Computed values

compound	system	method	remark	minimum in-plane principal strain applied to the electrode to match the film (positive for tension) [%]	maximum in-plane principal strain applied to the electrode to match the film (positive for tension) [%]
a shorted capacitor of tetragonal (P4mm) PbZr0.5Ti0.5O3 (001) between Cu(001) electrodes	17 cation planes thick, ending in (Zr,Ti)O2, ordered alloy, fcc Cu strained to fit the film, abrupt single-domain model	r2SCAN+rVV10	not checked against measurements	0.0	0.0